Computed values

Crystal & Space group & System & Method & Remark & Result \\
\hline
near-interface Si dangling-bond defect backed by one N and two C at nitrided SiO$_{2}$ on 4H-SiC(11-20) & - & 0.6 Å into the 4H-SiC from interface 1, total charge 0, reaction: Si-H + NH3 → Si-NH2 + H2 & r²SCAN+rVV10 & one path at one site in one model; the bonds that change differ from those named; not checked against measurements & ΔE$_{TS}$ relative to a lone neutral passivated DB and NH$_{3}$ gas 1.29 eV \\
zinc-blende InP & F-43m & C on P's site next to C on P's site, charge +1, spin 1/2, about Cs symmetry, nucleus: C with 1 C at 1.26 Å and 1 In at 2.35 Å, part of the defect, 4.14 Å from the atom with the most spin & hybrid DFT (HSE06) & this charge is never the stable one & principal ¹³C hyperfine coupling constant of smallest magnitude -4.29 MHz; ¹³C hyperfine tensor eigenvalue with the second-largest absolute value -4.57 MHz; largest-magnitude principal value of the ¹³C hyperfine tensor -4.72 MHz; core polarisation term of the ¹³C isotropic HFCC 0.15 MHz \\
hydroxylated bixbyite In2O3(111), with 3.4 bridging OH per nm² & - & reaction O-H* + O-In(NMe2)2* → (O)2In(NMe2)* + HNMe2 (later ligand exchange; following O-H* + In(NMe2)3 → O-In(NMe2)2* + HNMe2; the grafted In is bonded to two O of the surface), 1.78 nm² cell & HSE06-D3(BJ)//r²SCAN+rVV10 & r2SCAN+rVV10 missed its lab check on barriers & forward activation energy 0.12 eV; reverse reaction barrier relative to the adsorbed product state 0.06 eV \\
monolayer of MoS2, then modified (S replaced by 2 O: 2.9 per nm²) & - & recoil ejection of SO2 from the surface, kick along the outward normal to the group SO2 as a whole with ligands that it shared with its neighbours, which has 1 S-O and 1 O-Mo bonds to the surface and whose S lies 0.87 Å below the highest atom, 1.40 nm² cell at 0 K, one trajectory after a recoil of 2.577 eV & r²SCAN molecular dynamics & may be off, as the trajectory didn't conserve energy well & max atomic displacement (slab atoms, at the time of SO$_{2}$ escape) 2.07 Å \\
reaction Ni(iPr-amd)2* → Ni(CH3CH(CH2)NC(CH3)NCH(CH3)CH3)(iPr-amd)* + H* on Al/Ni-terminated NiAl(110) precovered with 12.2 Al per nm² & - & 1.64 nm² cell, iPr-amd: N,N'-diisopropylacetamidinate & rev-vdW-DF2 & the surface itself rearranges & zero-point energy contribution to the forward activation barrier -0.20 eV \\
Zn on Al's site near the interface of amorphous Al2O3 on amorphous In3GaZn2O8 & - & 0.3 Å into the amorphous In3GaZn2O8 from interface 1, at a site bonded to 5 O, Fermi level at the VBM of amorphous In3GaZn2O8, against hcp Zn and fcc Al & HISS & one site in one model; not converged with the cell's size; a hybrid's energy for a metal is a doubtful reference; not checked against measurements & E$_{f}$ (q = +1) 4.38 eV \\
hydroxylated monoclinic HfO2(001), with 7.6 bridging OH per nm² & - & reaction O-H* + O-ZnEt* → (O)2Zn* + C2H6 (later ligand exchange; following O-H* + ZnEt2 → O-ZnEt* + C2H6; the grafted Zn is bonded to two O and one OH of the surface), 1.06 nm² cell & transition-state theory on HSE06-D3(BJ)//r²SCAN+rVV10 & r2SCAN+rVV10 missed its lab check on barriers & decimal log of the per-second rate constant for surmounting the reaction barrier at 100 °C -9.9; decimal log of the per-second rate constant for surmounting the reaction barrier at 200 °C -5.1; decimal log of the per-second rate constant for surmounting the reaction barrier at 300 °C -2.0; decimal log of the per-second rate constant for surmounting the reaction barrier at 400 °C 0.2 \\
hydroxylated anatase TiO2(001), with 4.7 terminal OH per nm² & - & reaction O-H* + Si2Cl6 → O-Si(SiCl3)Cl2* + HCl (first ligand exchange; SiCl3 = trichlorosilyl), 1.28 nm² cell & r²SCAN+rVV10 & other bonds change too; the saddle may be that of another motion & zero-point-energy correction to E$_{a}$ (intermediate as reference) 0.00 eV; change in the transition-state energy on including ZPE, versus separated reactants 0.01 eV \\